Simulation summary

(11-20)-oriented Ce2O2S surface (space group P-3m1), 3.9 Å thick film
functional: PBEsol
surface formation energy: 1.02 J/m²

CmCl3 (space group P63/m), (0001) surface, 4.1 Å film
functional: optPBE-vdW
remark: doubtful: it includes the strain energy of another functional's geometry
surface formation energy: 0.17 J/m²

(10-10)-oriented Co2Ga2Ge surface (space group P-3m1), 3.4 Å thick film
functional: PBEsol
surface formation energy: 1.99 J/m²

SrO3 (space group Aea2), (100) surface, 14.7 Å film
functional: MACE-MPA-0+D3(BJ) (machine-learned potential)
surface formation energy: 0.58 J/m²

(001)-oriented TiSnS4 surface (space group P21/c), 9.1 Å thick film
functional: HISS
remark: doubtful: it includes the strain energy of another functional's geometry
surface formation energy: -0.37 J/m²

Mo3N2 (space group R-3c), (10-11) surface, 6.2 Å film
functional: BEEF-vdW
remark: doubtful: it includes the strain energy of another functional's geometry
surface formation energy: 1.99 J/m²

(010)-oriented ordered Hg0.5Zn0.5S0.5Se0.5 surface (space group Pm), 18.1 Å thick film
functional: r2SCAN+SOC
remark: doubtful: it includes the strain energy of another functional's geometry
surface formation energy: 0.23 J/m²

Mg3Ru2PtSn3 (space group P-62m), (10-10) surface, 6.5 Å film
functional: r2SCAN+SOC
remark: doubtful: it includes the strain energy of another functional's geometry
surface formation energy: 1.28 J/m²

(110)-oriented Co2CuAl3 surface (space group P4/mmm), 8.0 Å thick film
functional: r2SCAN
surface formation energy: 2.04 J/m²

(11-20)-oriented Ni3Fe surface (space group R-3m), 7.4 Å thick film
functional: r2SCAN
surface formation energy: 2.42 J/m²

(100)-oriented VPd2 surface (space group Immm), 9.4 Å thick film
functional: HISS
remark: doubtful: it includes the strain energy of another functional's geometry
surface formation energy: 1.83 J/m²

(001)-oriented AgSn2Bi surface (space group Cmcm), 4.3 Å thick film
functional: HSE06
remark: doubtful: it includes the strain energy of another functional's geometry
surface formation energy: 0.41 J/m²